- ordered W<sub>0.5</sub>Mo<sub>1.5</sub>N (space group C2/m, #12), -1% biaxial strain in the (010) plane: SevenNet-l3i5 (machine-learned potential) volume 12.1 Å³ per atom